| Crystal | Symmetry | Case | Theory | Remark | Result |
|---|---|---|---|---|---|
| Rb2 Se5 | P212121, no. 19 | - | HSE06@PBE | - | theoretical band gap Eg 1.8 eV |
| Ba1 O2 Sn1 | P4mm, no. 99 | - | DFT (PBE) | - | mean atomic volume 19 Å³ per atom |
| Ag1 I6 Rb2 Sb1 | P4/mmm, no. 123 | - | DFT (PBEsol) | - | mean atomic volume 42 Å³ per atom |
| Cd1 O8 Ta2 Zr1 | Cm, no. 8 | - | DFT (PBEsol) | doubtful: it includes the strain energy of another functional's geometry | formation energy -2.7 eV atom⁻¹ |
| Al2 O6 Sr1 Ti1 | P4/mmm, no. 123 | - | DFT (PBE) | - | reciprocal of the direction-averaged inverse hole effective mass 0.633 m_0 |
| ZnSnN2 | R3m | +1% biaxial strain in the (0001) plane | DFT (r2SCAN) | - | strain component in the direction normal to (0001) -0.619 % |
| Ga1 In1 N2 | P3m1, no. 156 | uniaxial [11-20] strain of -3%, laterally clamped | SevenNet-l3i5 (machine-learned potential) | - | total energy per atom referenced to zero strain 9.238 meV per atom; σ (uniaxial, tension positive) -7.289 GPa |
| Al3 Ga1 N6 Sc2 | Cm, no. 8 | uniaxial [001] strain of +2%, laterally clamped | DFT (PBEsol) | - | total energy per atom referenced to zero strain 3.894 meV per atom; σ (uniaxial, tension positive) 5.457 GPa |
| Ag1 In1 O1 | Cmme, no. 67 | - | DFT (PBEsol) | - | electronic DOS in a window of about ±0.4 eV centered on the Fermi energy 0.129 states/eV per atom |
| barium dititanate | C2, no. 5 | (100) biaxial strain, ε∥ = -3.6%, ε⊥ = 0 | DFT (PBEsol) | - | mean distance to the closest neighbouring atom 1.937 Å; minimum distance from Ti to its nearest neighbors 1.721 Å; maximum first-shell bond length around titanium 2.127 Å |
| Zr2Mo2Se3Te5 | P3m1 | on the lattice of W2Mo2Se3Te5 | rev-vdW-DF2 | - | mean distance to the closest neighbouring atom 2.721 Å; avg. NN distance at the Zr site (6 neighbors) 2.781 Å |
| Al3 As2 Sb1 | I-4m2, no. 119 | biaxially strained by -1% in the (001) plane | PET-OMAD-S (machine-learned potential) | - | mean atomic volume 25 Å³ per atom |